{"compound": "bare Cu(100)", "system": "O atom (in OH; bonded to H, and to 4 Cu of the surface) of the adsorbed product of the step H2O → OH* + H* (H2O dissociates at a bond to H), coverage 0.99 per nm²", "method": "RPBE ΔSCF on r²SCAN+rVV10 geometries", "remark": "not checked against measurements; the product may have lower forms", "work-function-corrected O 1s binding energy shift vs. O with 2 bonded H neighbours in H₂O vapour (Φ of the adsorbate-free surface added) [eV]": -4.14}
{"compound": "bare Si0.5Ge0.5(100), with buckled dimers (p(2×2))", "system": "O atom (in O3Ru; bonded to Ru, and to Si and Ge of the surface; one of 2 alike) of reacted RuO4 (split into ORu (on Ge and Si), 2 × O (on Ge and Si) and O (on Si)), coverage 0.82 per nm²", "method": "r²SCAN ΔSCF on r²SCAN+rVV10 geometries", "remark": "not checked against measurements; one random arrangement of the alloy; other products may be lower", "ΔBE(O 1s) vs. O bonded to Ru in RuO₄(g) [eV]": -3.93, "initial-state component of the O 1s binding energy shift with respect to O bound to Ru in gaseous RuO₄ [eV]": -1.99, "screening contribution to the O 1s binding energy shift with respect to O bound to Ru in gaseous RuO₄ [eV]": -1.94}